DFT results

NTa2Zr (P4/nmm, No. 129) by r2SCAN meta-GGA -> hyperbolic bandwidth 0.00 eV, average interband ε₂ between 800 and 2500 nm 43
BaCa2MgRh (P4/mmm, No. 123) by r2SCAN meta-GGA -> hyperbolic bandwidth 0.00 eV, average interband ε₂ between 800 and 2500 nm 18
LaRuZn4 (Pmma) by r2SCAN meta-GGA -> hyperbolic bandwidth 0.00 eV, average interband ε₂ between 800 and 2500 nm 41
Bi5La (Cmmm, No. 65) by r2SCAN+rVV10 -> hyperbolic bandwidth 0.00 eV, average interband ε₂ between 800 and 2500 nm 66
PrNi4B (P6/mmm) by r2SCAN meta-GGA -> hyperbolic bandwidth 0.00 eV, average interband ε₂ between 800 and 2500 nm 45
CoNi2InB (P4/mmm) by r2SCAN meta-GGA -> hyperbolic bandwidth 0.00 eV, average interband ε₂ between 800 and 2500 nm 37
Ba2Pt3RhSb4 (P-4m2, No. 115) by r2SCAN meta-GGA -> hyperbolic bandwidth 0.00 eV, average interband ε₂ between 800 and 2500 nm 26
LaIr3P (I4mm) by r2SCAN meta-GGA -> hyperbolic bandwidth 0.00 eV, average interband ε₂ between 800 and 2500 nm 41
Pd2BiAs (R-3m) by r2SCAN meta-GGA -> hyperbolic bandwidth 0.00 eV, average interband ε₂ between 800 and 2500 nm 35
Y5Pt2Sb (I4/mcm) by r2SCAN meta-GGA -> hyperbolic bandwidth 0.00 eV, average interband ε₂ between 800 and 2500 nm 35
Ca2Pt6Ge (C2/m) by r2SCAN meta-GGA -> hyperbolic bandwidth 0.00 eV, average interband ε₂ between 800 and 2500 nm 44
CaAu2In (P63/mmc) by r2SCAN meta-GGA -> hyperbolic bandwidth 0.00 eV, average interband ε₂ between 800 and 2500 nm 44
Ba3Mg8Zn3 (Immm, No. 71) by r2SCAN meta-GGA -> hyperbolic bandwidth 0.00 eV, average interband ε₂ between 800 and 2500 nm 44
Ag3Ca4Pd (P4/mmm, No. 123) by r2SCAN meta-GGA -> hyperbolic bandwidth 0.00 eV, average interband ε₂ between 800 and 2500 nm 16
Ni3RuSc2 (P6_3/mmc, No. 194) by r2SCAN meta-GGA -> hyperbolic bandwidth 0.00 eV, average interband ε₂ between 800 and 2500 nm 50
NiPtSb (P2_1/m, No. 11) by r2SCAN meta-GGA -> hyperbolic bandwidth 0.00 eV, average interband ε₂ between 800 and 2500 nm 25
LaMg2Sb2 (P-3m1) by r2SCAN+rVV10 -> hyperbolic bandwidth 0.60 eV, average interband ε₂ between 800 and 2500 nm 4.9
C2NiTm (Amm2, No. 38) by r2SCAN meta-GGA -> hyperbolic bandwidth 0.76 eV, average interband ε₂ between 800 and 2500 nm 6.2
InS4Sn2 (Cmmm, No. 65) by r2SCAN meta-GGA -> hyperbolic bandwidth 0.03 eV, average interband ε₂ between 800 and 2500 nm 1.3
LaNi9Si2 (I4_1/amd, No. 141) by r2SCAN meta-GGA -> hyperbolic bandwidth 0.00 eV, average interband ε₂ between 800 and 2500 nm 58
Nb3VSn2C2 (P3m1) by r2SCAN meta-GGA -> hyperbolic bandwidth 0.00 eV, average interband ε₂ between 800 and 2500 nm 38
LaNi5Ga2 (Immm) by r2SCAN meta-GGA -> hyperbolic bandwidth 0.00 eV, average interband ε₂ between 800 and 2500 nm 43
Ca2InZn6 (P-3m1, No. 164) by r2SCAN meta-GGA -> hyperbolic bandwidth 0.00 eV, average interband ε₂ between 800 and 2500 nm 61
Pd2GaBi (Pmmn) by r2SCAN meta-GGA -> hyperbolic bandwidth 0.00 eV, average interband ε₂ between 800 and 2500 nm 36
terbium tritelluride (Cmcm, No. 63) by r2SCAN+rVV10 -> hyperbolic bandwidth 1.95 eV, average interband ε₂ between 800 and 2500 nm 17
CaPd4Sb2 (P4_2/mnm, No. 136) by r2SCAN meta-GGA -> hyperbolic bandwidth 0.00 eV, average interband ε₂ between 800 and 2500 nm 47
Ca2IrSi (Amm2, No. 38) by r2SCAN meta-GGA -> hyperbolic bandwidth 0.47 eV, average interband ε₂ between 800 and 2500 nm 18
Rh5TiZn2 (I4/mmm, No. 139) by r2SCAN meta-GGA -> hyperbolic bandwidth 0.00 eV, average interband ε₂ between 800 and 2500 nm 60
Ga3Y2 (Fdd2, No. 43) by r2SCAN meta-GGA -> hyperbolic bandwidth 0.00 eV, average interband ε₂ between 800 and 2500 nm 35
Au4InSb (P2/c) by r2SCAN meta-GGA -> hyperbolic bandwidth 0.00 eV, average interband ε₂ between 800 and 2500 nm 61
Mg3Sr4Zn2 (C2/m, No. 12) by r2SCAN meta-GGA -> hyperbolic bandwidth 0.00 eV, average interband ε₂ between 800 and 2500 nm 39
Pd2RhTe6 (P-31m, No. 162) by r2SCAN+rVV10 -> hyperbolic bandwidth 0.00 eV, average interband ε₂ between 800 and 2500 nm 44